compound  system  theory  remark  relative energy ΔE referenced to 0.875 perovskite SrTiO3 and 0.125 perovskite LaGaO3 [meV per formula unit]
perovskite SrTiO3:La,Ga (1 La_Sr + 1 Ga_Ti per 8 f.u.)  one quasi-random cell, stress-free  DFT-PBEsol  not checked against measurements  1.5